According to PBE0@PBE, LiNaCl2 (P4/mmm, #123) has a calculated band gap of 7.67 eV.